{"compound": "CNNb2 (11-20)", "space_group": "No. 166", "system": "d_slab = 4.7 Å", "method": "DFT-PBEsol", "workfunction [eV]": 4.03}
{"compound": "rhombohedral graphite (C)", "space_group": "R-3m", "system": "sheet, 4 layers", "method": "HSE03", "remark": "doubtful", "workfunction [eV]": 4.33, "measured": "C (graphene): work function 4.5 eV (monolayer, undoped)"}